| formula | theory | energy change from the start [eV] |
|---|---|---|
| Si: the Si(001) surface with 2 P and 4 H added, structure 9951cd | PBEsol | -0.41 |
| HfO2: monoclinic HfO2 with 1 O and 3 H added, in charge state −1, structure a6416d | PBEsol | -1.51 |
| GaN: GaN with 1 C added and 2 N removed, in charge state −1, structure 6dc5cc | PBEsol | -4.31 |